First-principles data

- hydroxylated (-111)-oriented monoclinic HfO₂ surface with 2.3 × 10¹⁴ terminal and 2.3 × 10¹⁴ bridging OH per cm², band of the bend of OH bonded to two Hf (the 4th highest in wavenumber of 4 such; one mode per cell) at the reacting site after the step O-H* + RuCp2 → O-Ru(C5H5)* + CpH, 1.3 nm² cell: DFT-PBEsol (remark: not checked against measurements; the product may have lower forms; rough, from few k-points) infrared intensity (per cell, summed over both in-plane directions) 72 km/mol
- dimerized Si₀.₅Ge₀.₅(100)-(2×1) with all dimer atoms singly capped by hydrogen, etch step (*Ge)2(*SiH)Ge• + HCl(g) → (*Ge)2(*SiH)GeCl + H(g) (the dangling bond taking Cl from HCl), 1.22 nm² cell: r2SCAN+rVV10 (remark: its k-points omit Γ, so the gap may be too wide; one random arrangement of the alloy) lowest unoccupied level of the slab (after the step, with any gaseous product gone, relative to vacuum) -3.72 eV